Simulation summary

r2SCAN+SOC predicts that the (10-10) facet of hexagonal InPt2Ba (P63/mmc) (8.0 Å film) has a work function of 3.58 eV.
WC predicts that the (311) facet of cubic Sn2Ir (Fm-3m) (5.7 Å film) has a work function of 4.51 eV.
r2SCAN gives the (100) facet of tetragonal CoFeBaP2 (I-4m2) (7.4 Å film) (remark: doubtful) a work function of 3.64 eV.
r2SCAN gives the (110) facet of tetragonal Al4RuSc5 (P4/mmm) (9.3 Å film) a work function of 3.73 eV.
HSE06 gives a (110) film of ZrAu2Ga (about 9 Å thick) (remark: doubtful: this k-mesh is coarse for a metal) a work function of 4.74 eV.
r2SCAN+SOC predicts that the (10-10) facet of hexagonal SnRh (P63/mmc) (10.1 Å film) has a work function of 4.26 eV.
r2SCAN gives a freestanding sheet of monoclinic W3Ta2S10 (Cm) (1 layer) a work function of 5.88 eV.
r2SCAN+rVV10 predicts that the (001) facet of monoclinic NbTiCN (C2/m) (15.5 Å film) has a work function of 3.14 eV.
r2SCAN gives the (110) facet of tetragonal MgSrBa2 (P4mm) (12.0 Å film) a work function of 2.48 eV.
r2SCAN predicts that the (100) facet of tetragonal CoRh (I41/amd) (7.2 Å film) (remark: doubtful) has a work function of 4.54 eV.
HISS+SOC predicts that the (110) surface of Zr2Pt2AlBi (I-42d) (6.7 Å film) has a work function of 4.01 eV.
PBEsol gives the (100) facet of tetragonal InMg2SrGe (I4mm) (9.1 Å film) a work function of 3.45 eV.
LDA predicts that the (001) facet of triclinic Al8Ga2V (P-1) (6.9 Å film) has a work function of 4.57 eV.
HSE06 gives the (0001) facet of hexagonal Cu3Zr (P63/mmc) (8.4 Å film) a work function of 4.09 eV.
rev-vdW-DF2 gives the (110) facet of orthorhombic Pt3La3P2 (Cmcm) (7.8 Å film) a work function of 3.91 eV.
r2SCAN gives the (110) facet of orthorhombic AgAuSr (Pnma) (4.0 Å film) a work function of 2.99 eV.
PBEsol predicts that the (10-10) facet of trigonal GaCu4Pd7 (P-3m1) (3.7 Å film) has a work function of 4.86 eV.
PBEsol predicts that the (11-20) facet of hexagonal BiAuSr (P-6m2) (7.2 Å film) (remark: doubtful) has a work function of 3.41 eV.
HSE06 gives the (100) facet of tetragonal InRh2Zr2 (P4/mbm) (3.7 Å film) a work function of 3.59 eV.
HISS predicts that the (100) facet of tetragonal Ga2TiZr2 (P4/mbm) (10.5 Å film) has a work function of 3.92 eV.
SOGGA predicts that the (10-10) facet of hexagonal Ga3PdSc2 (P63/mmc) (13.7 Å film) has a work function of 3.49 eV.
HSE06 predicts that a (001) film of MgHf4N5 (about 9 Å thick ({100} on the underlying cubic axes), with Zn for the outermost Mg) (remark: doubtful) has a work function of 1.60 eV.
rMS-RPBEl gives the (100) surface of AuCu2Zn (I4/mmm) (7.5 Å film) a work function of 4.33 eV.
r2SCAN gives the (10-10) surface of Ti6CuGa2 (P-62m) (18.8 Å film) a work function of 4.14 eV.
HSE12s predicts that the (001) surface of ZrMoGe (Pnma) (8.3 Å film) has a work function of 4.21 eV.
PBEsol gives a (101) film of Rh5Al (about 11 Å thick ({331} on the underlying cubic axes), with Co for the outermost Rh) a work function of 4.54 eV.
r2SCAN predicts that the (110) surface of RhNi4 (I4/mmm) (7.2 Å film) has a work function of 4.90 eV.
r2SCAN predicts that the (001) surface of Ag4Al7 (C2/m) (6.6 Å film) has a work function of 4.15 eV.
PBEsol predicts that the (100) facet of monoclinic WTa2Zr2C5 (C2/m) (9.2 Å film) has a work function of 4.29 eV.
rMS-RPBEl gives the (100) facet of orthorhombic Cu5Au (Cmmm) (7.3 Å film) (remark: doubtful: the k-mesh, or the interpolation on it, may be too coarse) a work function of 4.48 eV.
r2SCAN predicts that the (11-20) surface of Mg4IrPtSi2 (P-6m2) (8.4 Å film) has a work function of 4.25 eV.
HSEsol predicts that the (110) facet of cubic Al2RhRu (Fm-3m) (10.5 Å film) has a work function of 4.83 eV.